Calculated properties

* the reaction CH3C(CH3)NH* → CH3C(CH3)N* + H* on Mo(110): r2SCAN+rVV10//rev-vdW-DF2 (remark: the same calculation in rev-vdW-DF2 missed its lab check) activation barrier relative to the adsorbed reactant 0.63 eV, energy of the activated complex relative to the reactant in the gas phase -1.66 eV
* reaction SiICH2CHCH2(a) → SiCH2CHCH2(a) + I(a) on PtSi(011), Si termination, b < a < c axis convention: RPBE//rev-vdW-DF2 activation barrier relative to the adsorbed reactant 0.45 eV
* reaction MoH2Cp2* → MoHCp2* + H* on Si-terminated tetragonal MoSi2(112) precovered with 15.7 Si per nm², supercell area of 1.65 nm²: rev-vdW-DF2 (remark: this method missed its lab check on clean surfaces' barriers; the surface itself rearranges; the layer rearranges into a lower form than its reference; an adsorbed state may be short-lived; the barrier may be far too high, as the path may not begin at the reactant's lowest pose; the search may have missed a lower arrangement of the layer; the layer is metastable) activation barrier relative to the adsorbed reactant 1.36 eV
* reaction Ir(EtCp)(chd)* → Ir(cyclo[C(CHCH3)CHCHCHCH])(chd)* + H* on Ir(211) precovered with 7.7 O per nm², 1.82 nm² cell, chd: 1,3-cyclohexadiene: optB88-vdW//rev-vdW-DF2 (remark: the same calculation in rev-vdW-DF2 missed its lab check on clean surfaces' barriers; DFT didn't follow the whole path) activation barrier relative to the adsorbed reactant 1.03 eV, energy of the activated complex relative to the reactant in the gas phase -1.16 eV
* the reaction AlH(N(CH3)3)* → AlH* + N(CH3)3* on Cu(111): rev-vdW-DF2 (remark: this method missed its lab check) activation barrier relative to the adsorbed reactant 0.66 eV
* bond scission of adsorbed CHCHCHCCH that gives CHCCHCHC* and H* on ruthenium (10-11): RPBE//rev-vdW-DF2 activation barrier relative to the adsorbed reactant 0.36 eV
* the reaction CN* → C* + N* on Ni/Si-terminated NiSi(010) (axes b < a < c): optB88-vdW//rev-vdW-DF2 (remark: the same calculation in rev-vdW-DF2 missed its lab check) activation barrier relative to the adsorbed reactant 1.80 eV
* the reaction Co(tmeda)* → Co(CH3N(CH3)CH2CHN(CH3)CH3)* + H* on Co(0001), tmeda: tetramethylethylenediamine: r2SCAN+rVV10//rev-vdW-DF2 (remark: the same calculation in rev-vdW-DF2 missed its lab check; the barrier may be too low, as DFT didn't follow the whole path) activation barrier relative to the adsorbed reactant 1.54 eV
* SiH2F* → SiHF* + H* on the Si-terminated NbSi2(10-12) surface: optB88-vdW//rev-vdW-DF2 (remark: the same calculation in rev-vdW-DF2 missed its lab check; further bonds break past the saddle) activation barrier relative to the adsorbed reactant 0.32 eV
* the reaction WOF* → WO* + F* on W(110): rev-vdW-DF2 (remark: this method missed its lab check) activation barrier relative to the adsorbed reactant 1.25 eV
* reaction SiHF(a) → SiF(a) + H(a) on δ-Ni2Si(100), Ni termination, b < a < c axis convention: r2SCAN+rVV10//rev-vdW-DF2 (remark: the same calculation in rev-vdW-DF2 missed its lab check; the top lies below the separated reactants or products) activation barrier relative to the adsorbed reactant 0.31 eV
* TiHI3* -> TiI3* + H* on γ-TiAl(110) with Al termination: optB88-vdW//rev-vdW-DF2 (remark: the same calculation in rev-vdW-DF2 missed its lab check) activation barrier relative to the adsorbed reactant 0.32 eV
* the reaction RhH(PF3)2* → RhH(PF3)* + PF3* on Rh(111): optB88-vdW//rev-vdW-DF2 (remark: the same calculation in rev-vdW-DF2 missed its lab check; a bond is so stretched that an adsorbate may be little more than its pieces; a ligand is bound by another atom than usual) activation barrier relative to the adsorbed reactant 0.10 eV
* reaction Cu(CH3)* → Cu* + CH3* on Al-terminated θ-CuAl2(001): RPBE//rev-vdW-DF2 (remark: the saddle has no imaginary mode on a rigid slab) activation barrier relative to the adsorbed reactant 0.48 eV
* the reaction CH3C(O)CHC(CH2)O* → CH3C(O)CHCCH2* + O* on Si-terminated NiSi2(111): RPBE//rev-vdW-DF2 (remark: the surface itself rearranges) activation barrier relative to the adsorbed reactant 0.61 eV
* the reaction CH3CH2CH2* → CH3CHCH2* + H* on Si-terminated IrSi(011) (axes b < a < c): rev-vdW-DF2 (remark: this method missed its lab check) activation barrier relative to the adsorbed reactant 1.03 eV
* the reaction Ti(N(CH3)2)2(NH3)Cl* → Ti(N(CH3)2)2(NH2)Cl* + H* on N/Ti-terminated TiN(100): rev-vdW-DF2 (remark: this method missed its lab check) activation barrier relative to the adsorbed reactant 0.56 eV
* scission of chemisorbed CH3C(CH2)CCH into adsorbed CH2C(CH2)CCH and adsorbed H on CsCl-type RuSi(110) with Ru/Si termination: optB88-vdW//rev-vdW-DF2 (remark: the same calculation in rev-vdW-DF2 missed its lab check) activation barrier relative to the adsorbed reactant 1.34 eV, energy of the activated complex relative to the reactant in the gas phase -1.01 eV
* OSiO* → SiO* + O* on the Si-terminated TaSi2(10-12) surface: RPBE//rev-vdW-DF2 activation barrier relative to the adsorbed reactant 0.48 eV
* CH3N* -> CH2N* + H* on RhSi(011) with the MnP structure, Si-terminated, in the b < a < c setting: r2SCAN+rVV10//rev-vdW-DF2 (remark: the same calculation in rev-vdW-DF2 missed its lab check) activation barrier relative to the adsorbed reactant 0.39 eV
* reaction Mo(N(CH3)2)(NH3)* → Mo(N(CH3)2)(NH2)* + H* on Mo/N-terminated β-Mo2N(001): RPBE//rev-vdW-DF2 activation barrier relative to the adsorbed reactant 0.83 eV